Ag2PbBr4 [C2/m], (010) surface, 11.2 Å film by HISS → E_vac − E_CBM 3.64 eV
FeRuCo₄Ga₈ [P4/mmm] by r²SCAN (remark: doubtful) → spin polarization ratio near the Fermi energy -22.80 %, E_mix (ref. FeCo₂Ga₄ and RuCo₂Ga₄, both I4/mmm) -1.602 meV/atom
V₆RuPd [Pm3̄] by GGA-PBEsol → DOS within ~0.4 eV of E_F 0.953 states/eV per atom
Sr₃MnSnO₇ [I4mm] by HSE (remark: not the ground state) → net magnetization 0.25 μ_B/atom
Ta2WMoCo8 [P3m1], Nb substituting for Ta (next to 12 Co, 3 Ta and 1 W), 1 in 6 by r²SCAN → substitution energy 0.09 eV
Hf₃Sb [P1], tin at the antimony position, 1 of 8 replaced by GGA-PBEsol → substitution energy 0.51 eV
Ni3C [R-3c], Si substituting for C, 1 in 8 by r2SCAN+rVV10 → DOS within ~0.4 eV of E_F 0.566 states/eV per atom
Zr₃NiCu₂Al₃ [P31m], neutral interstitial copper, vs. pure elements, 27 atoms/cell by r2SCAN+SOC → defect formation energy 2.75 eV
CdHg3SeTe3 [Amm2], neutral Hg-on-Se antisite, 32-atom cell by DFT-LDA → theoretical energy of the lowest unoccupied state relative to the highest occupied state 0.119 eV
V6RhGa [Pm-3] by HSEsol → DOS within ~0.4 eV of E_F 0.669 states/eV per atom
Li₃PrSb₂ [P3̄m1] by HSE03 → DOS within ~0.2 eV of E_F 0.711 states/eV per atom, spin polarization ratio near the Fermi energy 86.89 %, maximum atom-resolved spin moment 2.229 μ_B
BaSrGeAs₂ [P2₁] by mBEEF (remark: doubtful: it includes the strain energy of another functional's geometry) → formation energy per atom -1.00 eV/atom
Y₆MnSn₂ [P6̄2m], (101̄0) surface, thickness t = 14.0 Å by r²SCAN → average nearest-neighbor distance ⟨d_NN⟩ 3.081 Å, geometric slab thickness excluding atomic radii 12.49 Å, minimum interatomic distance 2.971 Å
Sn4Cd2Te3S3 [Amm2] by r²SCAN → average distance from Te to its 6 nearest neighbors 3.069 Å
Fe₃Co₂NiGe₃ [Amm2] by r²SCAN → average distance from Ni to its 4 nearest neighbors 2.328 Å
Hf₂Ru [P4/mmm], (110) surface, thickness t = 9.1 Å by HSEsol → WF 4.22 eV
CeRuSi₃ [I4mm], osmium at the ruthenium position, 1 of 5 replaced by HSE → DOS within ~0.4 eV of E_F 0.477 states/eV per atom
Zr2V3Cr [R-3m], Nb substituting for V, 1 in 12 by HSE → DOS within ~0.4 eV of E_F 0.804 states/eV per atom
IrBiSb [P2₁/c] by HISS+SOC → theoretical E_gap 0.48 eV
Cu₆InSn [P6̄m2], (112̄0) surface, thickness t = 5.4 Å by HISS → DOS within ~0.2 eV of E_F 0.251 states/eV per atom
Ru5RhPt2 [P3m1], (11-20) surface, 6.8 Å film by HSE (remark: doubtful: it includes the strain energy of another functional's geometry) → surface formation energy 3.05 J/m²
MgCdTe₂ [Pmn2₁] by MS2 → theoretical E_gap 1.81 eV
CsSnBi [P6₃mc] by GGA-PBEsol → mean atomic volume 42.1 Å^3/atom
NbCoGe [P6₃mc], (112̄0) surface, thickness t = 8.0 Å by r2SCAN-L → WF 4.43 eV